Calculated properties

Ga2AuCuS4 [I-4, #82], holes by HSE06+SOC -> maximum S²σ/τ at 300 K for abs(S) ≥ 100 μV/K 13 ×10¹⁰ W/(m K² s)
NbSb2 [C2/m, #12], electrons as charge carriers by r2SCAN+SOC (remark: The undoped crystal's own electrons and holes change the coefficient by 10 μV/K or more up to 10²⁰ per cm³ at 300 K, up to 10²⁰ at 600 K and up to 10²¹ at 900 K, and the second set's often at heavier doping and lower temperature too. Those values hang on the overlap, and on giving electrons and holes the same relaxation time. HSE06 gives these bands no gap) -> maximum S²σ/τ at 300 K 7.5 ×10¹⁰ W/(m K² s), maximum S²σ/τ at 600 K 17 ×10¹⁰ W/(m K² s), maximum S²σ/τ at 900 K 19 ×10¹⁰ W/(m K² s)
KZnCO3F [P-6c2, #188], holes by HSE06+SOC -> maximum S²σ/τ at 300 K 21 ×10¹⁰ W/(m K² s), maximum S²σ/τ at 600 K 31 ×10¹⁰ W/(m K² s), maximum S²σ/τ at 900 K 32 ×10¹⁰ W/(m K² s)
MgSrGe [Pnma, #62], electrons as charge carriers by r2SCAN+SOC (remark: The undoped crystal's own electrons and holes change the coefficient by 10 μV/K or more up to 10¹⁹ per cm³ at 600 K and up to 10²⁰ at 900 K, and the second set's often at heavier doping and lower temperature too. Those values hang on the gap, and on giving electrons and holes the same relaxation time. r2SCAN usually makes a gap too narrow. HSE06 gives these bands a gap of 0.35 eV) -> maximum S²σ/τ at 300 K 16 ×10¹⁰ W/(m K² s), maximum S²σ/τ at 600 K 49 ×10¹⁰ W/(m K² s), maximum S²σ/τ at 900 K 78 ×10¹⁰ W/(m K² s)